Computed values

* Ga2TeSe, sheet, +3% uniaxial strain along a shortest lattice vector: PET-OMat-S+D3(BJ) (machine-learned potential) (remark: without LO-TO splitting) highest optical phonon frequency at Γ 283 1/cm